Simulation summary

r2SCAN meta-GGA gives CaIrSn2 (Cmcm) a minimum anti-site pair energy of 2.18 eV.

r2SCAN meta-GGA gives Na2CaSnS4 (I-4) a minimum anti-site pair energy of 0.30 eV.

r2SCAN meta-GGA predicts that Co14Ni (P42/mnm, no. 136) has a minimum anti-site pair energy of -0.08 eV.

r2SCAN meta-GGA gives YMn6Sn6 (P6/mmm, no. 191) a minimum anti-site pair energy of 1.45 eV.

r2SCAN meta-GGA gives Fe8Ni (C2/m, no. 12) (elements: metals) a minimum anti-site pair energy of 0.06 eV.

r2SCAN+U gives pyrophanite (MnTiO3) (R-3) a minimum anti-site pair energy of 1.40 eV.

r2SCAN meta-GGA predicts that ZrTaN3 (Pnma) has a minimum anti-site pair energy of 0.73 eV.

r2SCAN meta-GGA predicts that Tb6AuTe5 (C2/m, no. 12) has a minimum anti-site pair energy of 0.79 eV.

r2SCAN meta-GGA predicts that Mg6Ge2Si (Immm, no. 71) has a minimum anti-site pair energy of 0.00 eV.

r2SCAN meta-GGA predicts that Y3InN2 (P63/mmc, no. 194) has a minimum anti-site pair energy of 3.57 eV.

r2SCAN+rVV10 gives GeSb4Se4 (P-3m1) a minimum anti-site pair energy of 0.05 eV.

r2SCAN+rVV10 predicts that CuV2Te4 (C2/m, no. 12) (elements: metals) has a minimum anti-site pair energy of 0.38 eV.

r2SCAN+rVV10 predicts that AgMg2AlSe4 (I-42m, no. 121) has a minimum anti-site pair energy of 0.46 eV.

r2SCAN meta-GGA gives NiBe2 (Fddd, no. 70) a minimum anti-site pair energy of 1.38 eV.

r2SCAN meta-GGA predicts that ScAsSe (Pnma, no. 62) has a minimum anti-site pair energy of 3.53 eV.

r2SCAN meta-GGA gives Y2Ir2Ge (Immm, no. 71) a minimum anti-site pair energy of 0.73 eV.

r2SCAN meta-GGA gives Ti4TaAl3 (I4/mcm, no. 140) (elements: metals) a minimum anti-site pair energy of 0.10 eV.

r2SCAN+rVV10 predicts that Sc3InO (Pm-3m, no. 221) has a minimum anti-site pair energy of 3.91 eV.

r2SCAN meta-GGA gives Pa2Mo (I4/mmm, no. 139) a minimum anti-site pair energy of 1.30 eV.

r2SCAN+rVV10 predicts that CaIn2S4 (Pnma, no. 62) has a minimum anti-site pair energy of 1.58 eV.

HSE06 hybrid DFT predicts that Hg2GeSiP4 (I-4, no. 82) has a minimum anti-site pair energy of 0.03 eV.

r2SCAN meta-GGA gives Zr3Ti2Ga3 (P63/mcm, no. 193) a minimum anti-site pair energy of 0.52 eV.

r2SCAN meta-GGA gives ZrCo4Al (F-43m) a minimum anti-site pair energy of 0.22 eV.

r2SCAN meta-GGA gives RuAl6 (Cmcm, no. 63) a minimum anti-site pair energy of 1.61 eV.

r2SCAN meta-GGA gives KAgS (Pnma, no. 62) (remark: another defect is cheaper) a minimum anti-site pair energy of 1.29 eV.

HSE06 hybrid DFT predicts that tetragonal AgInS2 has a minimum anti-site pair energy of 1.30 eV.

r2SCAN meta-GGA gives Ca5Au2 (C2/c, no. 15) (remark: another defect is cheaper) a minimum anti-site pair energy of 2.11 eV.

r2SCAN meta-GGA gives awaruite (FeNi3) a minimum anti-site pair energy of 0.74 eV.

r2SCAN meta-GGA predicts that MgRh3 (Pm-3m, no. 221) (elements: metals) has a minimum anti-site pair energy of 0.04 eV.

r2SCAN+rVV10 predicts that GeAs4Se8 (F-43m, no. 216) has a minimum anti-site pair energy of 0.86 eV.

r2SCAN meta-GGA gives MnAl6 (Cmcm) a minimum anti-site pair energy of 1.29 eV.

r2SCAN+rVV10 gives RbCaAs (P4/nmm, no. 129) a minimum anti-site pair energy of 2.50 eV.